Calculated properties

Calculations on a top Co atom (originally bonded to 5 F) carrying 2 hfac (the surface has 2 F fewer) on CoF2(110) (1.25 nm² cell) with r2SCAN+rVV10 yield a Bader charge of the Co atom of 1.51 e, a total Bader charge of the ligands of -1.48 e, an outward displacement of the Co atom of 0.21 Å, a length of the Co atom's shortest bond to the surface of 2.00 Å and a number of the Co atom's remaining bonds to the surface of 4.